Simulation summary

tetragonal HfMnCu2S4 in I-42m, No. 121, (010) biaxial strain, ε = -1% / vdW-DF-C09 / largest spin moment on one atom 4.260 μB
hexagonal manganese monotelluride (MnTe) in P63/mmc, No. 194 / HSE06 / largest spin moment on one atom 4.315 μB; vs observed: ordered moment = 5 μB (NiAs type, for Mn)
triclinic FeS6F2 in P-1, No. 2, AFM stacking of FM (010) layers / r2SCAN0 / largest spin moment on one atom 3.706 μB
La2FeCoO6 in R-3, -0.75% uniaxial strain along [0001] / HSE06 / largest spin moment on one atom 4.128 μB